First-principles data

Compound & Space group & Method & Remark & Formation energy per atom [eV per atom] \\
\hline
MoFe$_3$ & Cmcm & r2SCAN & doubtful & 0.15 \\